Computed values

SCAN predicts that hexagonal nickel selenide has a calculated band gap of 0.00 eV.